formula  symmetry  method  remark  computed band gap [eV]
TiZrSi<sub>2</sub>  No. 12  PBEsol  -  0.00
CrPb4  Im-3m  HISS  not the ground state  0.00